DFT results

| Compound | Symmetry | Case | Functional | Remark | Result |
|---|---|---|---|---|---|
| tetragonal Sc8Fe3RuPd4 | I4/mmm, No. 139 | - | r2SCAN meta-GGA | - | volume per atom 16.5 Å^3/atom |
| monoclinic Sc5Co | C2/m, No. 12 | - | DFT (PBEsol) | - | D(E) averaged from about 0.2 eV below to about 0.2 eV above E_F 1.311 states/eV per atom |
| tetragonal MnFe3Co3Pt | P4mm, No. 99 | - | optB88-vdW | not the ground state | D(E) averaged from about 0.2 eV below to about 0.2 eV above E_F 1.214 states/eV per atom; spin polarization around the Fermi energy 2.79 %; maximum spin magnetic moment on a single atom 2.903 μ_B |
| trigonal TaSn2SSe5 | P3m1, No. 156 | (0001)-plane biaxial strain: -2.25%, cell clamped out of plane | r²SCAN+D3(BJ) | - | nearest-neighbor distance averaged over all atoms 2.619 Å; minimum first-shell distance around Sn 2.560 Å; longest center-to-vertex distance in the Sn coordination polyhedron 2.653 Å |
| orthorhombic TiRhPtCu | Pmmm, No. 47 | at p = 3 GPa | PET-OMat-S (machine-learned potential) | - | volume per atom 13.9 Å^3/atom |
| monoclinic Ag2PuCl6 | C2/m, No. 12 | - | r2SCAN meta-GGA | - | calculated band gap 0.82 eV |
| rocksalt CdO | - | -4.5% strain applied along the [001] axis | r2SCAN meta-GGA | - | D(E) averaged from about 0.2 eV below to about 0.2 eV above E_F 0.030 states/eV per atom; ΔE vs. the undeformed cell 14.04 meV per atom; uniaxial stress (+ tensile, − compressive) -8.027 GPa |
| cubic Cu7Sn | Fm-3m, No. 225 | - | SevenNet-0 (machine-learned potential) | - | E_form 0.06 eV atom⁻¹ |